initially bare NiSi(010), in the setting Pnma, whose b is the shortest axis, after adsorbing 14.2 N per nm², reaction NH3(g) → N(surface) + 3/2 H2(g), 1.13 nm² cell by rev-vdW-DF2//r²SCAN+rVV10 (remark: not checked against measurements; a rebuilt layer, which a real surface needn't reach; the starting surface has a lower form) => mean reaction energy between zero coverage and this coverage 0.04 eV
initially bare InP(110), after adsorbing 16.3 Br per nm², reaction Br(g) → Br(surface), 1.47 nm² cell by r²SCAN+rVV10 (remark: this method missed its lab check on metals; a lower structure may exist; a rebuilt layer, which a real surface needn't reach) => mean reaction energy between zero coverage and this coverage -2.47 eV
initially bare Nb(110), after adsorbing 3.3 N per nm², reaction 1/2 N2(g) → N(surface), 0.92 nm² cell by rev-vdW-DF2//r²SCAN+rVV10 (remark: r2SCAN+rVV10 missed its lab check) => mean reaction energy between zero coverage and this coverage -2.82 eV, avg. reaction energy, initial coverage 1.1 nm⁻², final coverage as stated -2.79 eV
initially bare GaAs(110), after adsorbing 2.2 O per nm², reaction H2O(g) → O(surface) + H2(g), 1.35 nm² cell by RPBE//r²SCAN+rVV10 (remark: r2SCAN+rVV10 missed its lab check on metals; a rebuilt layer, which a real surface needn't reach) => mean reaction energy between zero coverage and this coverage 0.17 eV
I/Si(100), coverage 10.2 I nm⁻², adsorbed on the clean p(2×2) buckled-dimer reconstruction, reaction HI(g) → I(surface) + 1/2 H2(g), 1.18 nm² surface cell by HSE06//r²SCAN+rVV10 (remark: r2SCAN+rVV10 missed its lab check on metals; a rebuilt layer, which a real surface needn't reach) => mean reaction energy between zero coverage and this coverage -0.96 eV
initially bare Si0.5Ge0.5(100)-p(2×2) with buckled dimers after adsorption of 9.8 H per nm², reaction 1/2 H2(g) → H(surface), 1.23 nm² surface cell by r²SCAN+rVV10 (remark: this method missed its lab check on metals; a rebuilt layer, which a real surface needn't reach; one random arrangement of the alloy) => mean reaction energy between zero coverage and this coverage -0.59 eV, avg. reaction energy, initial coverage 8.2 nm⁻², final coverage as stated -0.08 eV
initially bare α-Al2O3(1-102), after replacing 12.3 O per nm² by S, reaction O(surface) + H2S(g) → S(surface) + H2O(g), 1.22 nm² surface cell by (RPA+rSE)@PBEsol//r²SCAN+rVV10 (remark: not checked against measurements; a rebuilt layer, which a real surface needn't reach) => mean reaction energy between zero coverage and this coverage 0.96 eV
initially clean W(110) after adsorption of 10.6 S atoms per nm², reaction S(g) → S(surface), 0.85 nm² surface cell by r²SCAN+rVV10 (remark: this method missed its lab check) => mean reaction energy between zero coverage and this coverage -5.76 eV
Ge(110), H-capped at every top Ge atom, with Br in place of 6.6 H per nm², reaction H(surface) + HBr(g) → Br(surface) + H2(g), 1.36 nm² surface cell by RPBE//r²SCAN+rVV10 (remark: r2SCAN+rVV10 missed its lab check on metals) => mean reaction energy between zero coverage and this coverage -0.37 eV, avg. reaction energy, initial coverage 4.4 nm⁻², final coverage as stated -0.10 eV
hexagonal La2O3(0001) with 0.8 HBr nm⁻² adsorbed on the initially clean surface, reaction HBr(g) → HBr(surface, split or whole), 1.20 nm² surface cell by RPBE//r²SCAN+rVV10 (remark: not checked against measurements) => mean reaction energy between zero coverage and this coverage -1.22 eV
initially bare anatase TiO2(001), after replacing 7.0 O per nm² by 2 Br each, reaction O(surface) + 2 HBr(g) → 2 Br(surface) + H2O(g), 1.28 nm² cell by RPBE//r²SCAN+rVV10 (remark: not checked against measurements; a rebuilt layer, which a real surface needn't reach; the starting surface has a lower form) => mean reaction energy between zero coverage and this coverage -0.45 eV, avg. reaction energy, initial coverage 5.5 nm⁻², final coverage as stated 1.04 eV
initially clean Rh(100) after adsorption of 27.9 H atoms per nm², reaction H(g) → H(surface), 1.15 nm² surface cell by rev-vdW-DF2//r²SCAN+rVV10 (remark: r2SCAN+rVV10 missed its lab check; r2SCAN+rVV10's magnetism here may be an artefact) => mean reaction energy between zero coverage and this coverage -2.79 eV
NH2/NH-terminated β-Si3N4(10-10) (4.5/4.5 per nm²) after swapping 0.8 NH2 per nm² for Br, reaction NH2(surface) + HBr(g) → Br(surface) + NH3(g), 1.32 nm² surface cell by rev-vdW-DF2//r²SCAN+rVV10 (remark: not checked against measurements) => mean reaction energy between zero coverage and this coverage -0.21 eV
initially bare tetragonal SrTiO3(001), SrO-ended, after replacing 5.0 O per nm² by S, reaction O(surface) + H2S(g) → S(surface) + H2O(g), 1.21 nm² surface cell by r²SCAN+rVV10 (remark: not checked against measurements) => mean reaction energy between zero coverage and this coverage -0.75 eV, avg. reaction energy, initial coverage 2.5 nm⁻², final coverage as stated -0.38 eV
clean (100) surface of cubic TaN after uptake of 1.3 H atoms/nm², reaction 1/2 H2(g) → H(surface), 0.77 nm² surface cell by RPBE//r²SCAN+rVV10 (remark: not checked against measurements; the starting surface has a lower form) => mean reaction energy between zero coverage and this coverage -0.25 eV
restructured amorphous SiO2 surface bearing OH groups following uptake of 1.4 HCl per nm², reaction HCl(g) → HCl(surface, split or whole), 1.45 nm² surface cell by HSE06//r²SCAN+rVV10 (remark: not checked against measurements; a rebuilt layer, which a real surface needn't reach; one patch of a glass that a learned potential made) => avg. reaction energy, initial coverage 0.7 nm⁻², final coverage as stated -0.44 eV
initially bare Ag(111), after adsorbing 6.9 N per nm², reaction NH3(g) → N(surface) + 3/2 H2(g), 0.86 nm² cell by RPBE//r²SCAN+rVV10 (remark: r2SCAN+rVV10 missed its lab check; a rebuilt layer, which a real surface needn't reach) => mean reaction energy between zero coverage and this coverage 3.77 eV
hydroxylated rutile SnO2(110), with 4.7 terminal OH and 4.7 bridging OH per nm², after replacing 2.3 OH per nm² by Br, reaction OH(surface) + HBr(g) → Br(surface) + H2O(g), 1.29 nm² cell by HSE06//r²SCAN+rVV10 (remark: not checked against measurements; sensitive to the slab's thickness) => mean reaction energy between zero coverage and this coverage -0.43 eV, avg. reaction energy, initial coverage 0.8 nm⁻², final coverage as stated -0.41 eV
initially bare RuAl(110), after adsorbing 16.0 Cl per nm², reaction HCl(g) → Cl(surface) + 1/2 H2(g), 1.00 nm² cell by RPBE//r²SCAN+rVV10 (remark: r2SCAN+rVV10 missed its lab check; a rebuilt layer, which a real surface needn't reach; r2SCAN+rVV10's magnetism here may be an artefact) => mean reaction energy between zero coverage and this coverage -0.53 eV
Cl-adsorbed In0.5Ga0.5As(110) (θ = 12.3 Cl/nm², initially adsorbate-free surface), reaction 1/2 Cl2(g) → Cl(surface), 1.46 nm² surface cell by RPBE//r²SCAN+rVV10 (remark: r2SCAN+rVV10 missed its lab check on metals; a rebuilt layer, which a real surface needn't reach; the alloy is an ordered stand-in) => mean reaction energy between zero coverage and this coverage -1.30 eV, avg. reaction energy, initial coverage 11.0 nm⁻², final coverage as stated -1.38 eV
initially clean Ru(0001) after adsorption of 7.9 I atoms per nm², reaction 1/2 I2(g) → I(surface), 0.76 nm² surface cell by rev-vdW-DF2//r²SCAN+rVV10 (remark: r2SCAN+rVV10 missed its lab check) => mean reaction energy between zero coverage and this coverage -1.67 eV, avg. reaction energy, initial coverage 5.3 nm⁻², final coverage as stated 0.03 eV
4H-SiC(0001), with one H on each top Si atom, after replacing 6.1 H per nm² by I, reaction H(surface) + HI(g) → I(surface) + H2(g), 0.98 nm² cell by rev-vdW-DF2//r²SCAN+rVV10 (remark: r2SCAN+rVV10 missed its lab check on metals; on the hexagonally stacked one of this polytype's two terraces) => mean reaction energy between zero coverage and this coverage -0.43 eV, avg. reaction energy, initial coverage 3.1 nm⁻², final coverage as stated -0.04 eV
rearranged fluorinated (10-10)-oriented wurtzite ZnO surface with F, after adsorption of 6.0 × 10¹⁴ HF molecules/cm², reaction HF(g) → HF(surface, split or whole), 1.34 nm² surface cell by r²SCAN+rVV10 (remark: not checked against measurements; a rebuilt layer, which a real surface needn't reach) => mean reaction energy between zero coverage and this coverage -1.32 eV, avg. reaction energy, initial coverage 4.5 nm⁻², final coverage as stated -1.70 eV
initially clean Co(0001) after adsorption of 1.6 Cl atoms per nm², reaction Cl(g) → Cl(surface), 0.63 nm² surface cell by RPBE//r²SCAN+rVV10 (remark: r2SCAN+rVV10 missed its lab check) => mean reaction energy between zero coverage and this coverage -3.19 eV
HCl/AlN(10-10) (9.7 molecules nm⁻² adsorbed on the clean surface), reaction HCl(g) → HCl(surface, split or whole), 0.93 nm² surface cell by RPBE//r²SCAN+rVV10 (remark: not checked against measurements; a rebuilt layer, which a real surface needn't reach) => avg. reaction energy, initial coverage 6.5 nm⁻², final coverage as stated -0.31 eV
GaN(10-10), initially unterminated, after 4.1 N/nm² were exchanged for 3 Br each, reaction N(surface) + 3 HBr(g) → 3 Br(surface) + NH3(g), 0.99 nm² surface cell by r²SCAN+rVV10 (remark: not checked against measurements; a rebuilt layer, which a real surface needn't reach) => mean reaction energy between zero coverage and this coverage -3.60 eV, avg. reaction energy, initial coverage 3.0 nm⁻², final coverage as stated -2.37 eV
initially clean Al(100) after adsorption of 6.3 S atoms per nm², reaction H2S(g) → S(surface) + H2(g), 1.27 nm² surface cell by rev-vdW-DF2//r²SCAN+rVV10 (remark: r2SCAN+rVV10 missed its lab check; a rebuilt layer, which a real surface needn't reach) => mean reaction energy between zero coverage and this coverage -1.86 eV
initially bare Au(100), after adsorbing 5.9 F per nm², reaction F(g) → F(surface), 1.34 nm² cell by RPBE//r²SCAN+rVV10 (remark: r2SCAN+rVV10 missed its lab check) => mean reaction energy between zero coverage and this coverage -2.52 eV
I-covered CoSi2(111), Si-Co-Si trilayer terminated (3.6 I per nm², starting from the bare surface), reaction 1/2 I2(g) → I(surface), 1.10 nm² surface cell by r²SCAN+rVV10 (remark: not checked against measurements) => mean reaction energy between zero coverage and this coverage -1.66 eV, avg. reaction energy, initial coverage 0.9 nm⁻², final coverage as stated -1.66 eV
initially clean Pd(111) after adsorption of 15.3 F atoms per nm², reaction 1/2 F2(g) → F(surface), 0.79 nm² surface cell by RPBE//r²SCAN+rVV10 (remark: r2SCAN+rVV10 missed its lab check; a rebuilt layer, which a real surface needn't reach; its electronic state is in doubt; r2SCAN+rVV10's magnetism here may be an artefact) => mean reaction energy between zero coverage and this coverage -1.68 eV, avg. reaction energy, initial coverage 11.5 nm⁻², final coverage as stated -1.73 eV
restructured clean m-ZrO2(001) after substituting 2 Cl for each of 5.6 O atoms per nm², reaction O(surface) + 2 HCl(g) → 2 Cl(surface) + H2O(g), 1.07 nm² surface cell by HSE06//r²SCAN+rVV10 (remark: not checked against measurements; a rebuilt layer, which a real surface needn't reach) => mean reaction energy between zero coverage and this coverage -1.15 eV, avg. reaction energy, initial coverage 2.8 nm⁻², final coverage as stated -0.69 eV
initially bare MgO(100), after replacing 11.4 O per nm² by S, reaction O(surface) + 1/2 S2(g) → S(surface) + 1/2 O2(g), 1.41 nm² cell by rev-vdW-DF2//r²SCAN+rVV10 (remark: not checked against measurements; a rebuilt layer, which a real surface needn't reach; the slab may be too thin) => mean reaction energy between zero coverage and this coverage 2.43 eV